Computed values

## K3Sr2As3 (space group I-42m, no. 121)
r2SCAN+rVV10 results
total magnetic moment per atom: 0.00 Bohr magnetons per atom

## Ac2GaRhO6 (space group R-3, no. 148)
r²SCAN results
mean atomic volume: 12.7 Å³ per atom

## SrPt3P (space group P4mm, no. 99)
GGA-PBEsol results
logarithmically averaged phonon energy ħω_log: 10.8 meV
clean-limit London penetration depth: 57 nm
intrinsic coherence length ξ0: 60 nm
Fermi-surface variation of the superconducting energy gap Δ: 91 %
product λ⟨ω²⟩ of EPC constant and mean square phonon frequency: 240 meV²

## Li11Si6As5Te22 (space group C2, no. 5), gap: HSE06, wavelength: 589, thickness: 30
r2SCAN+rVV10 with independent particles and HSE06's gap, where absorption reaches 1 per μm results
remark: by direct transitions alone, 0.17 eV above the indirect gap
absorption onset (α = 1 μm⁻¹): 1.74 eV

## Ti2MoIr (space group Fm-3m, no. 225)
PBEsol with the coupling to phonons results
electronic specific heat coefficient γ: 14.81 mJ/(mol K²)

## half-Heusler LuPtSb (space group F-43m)
r2SCAN+rVV10 results
m*_DOS,e: 0.04 m_0
effective electron mass mn* in the direction of lowest mass: 0.05 m_0
m*e along the heaviest axis: 0.05 m_0
energy separation to the next conduction band at the CBM: 1.48 eV
hole DOS mass: 0.77 m_0
smallest principal effective mass of holes: 0.21 m_0

## rutile tin dioxide (space group P42/mnm, no. 136)
r2SCAN+rVV10 with independent particles and HSE06's gap, at long wavelengths results
Δn(ω→0) in the IPA: 0.079
index of refraction n(λ → ∞) at the independent-particle level: 1.93
measured: size of the birefringence 0.1 (cassiterite, single crystal, at 589 nm), refractive index 1.9968 (rutile, tetragonal)

## BeGe2F6 (space group C2, no. 5)
r2SCAN+rVV10 results
enthalpy of formation: -2.57 eV/atom

## Ni2InSn3 (space group Fmm2, no. 42)
r2SCAN, from the optical spectrum results
intraband plasma energy ħω_p: 5.51 eV

## LiLaMg2 (space group Cmcm)
r²SCAN results
total magnetic moment per atom: 0.00 Bohr magnetons per atom

## ZrHCl (space group R-3m)
r2SCAN+rVV10 results
energy width ΔE of the transparent range above the lowest plasmon resonance: 0.63 eV
spectral width of the hyperbolic region: 0.34 eV
CIELAB chroma C*ab: 3
CIELAB L*: 61
CIELAB a*: 2
b*: -2

## rock-salt thorium monocarbide (space group Fm-3m, no. 225)
vdW-DF3-opt2 results
mean atomic volume: 18.9 Å³ per atom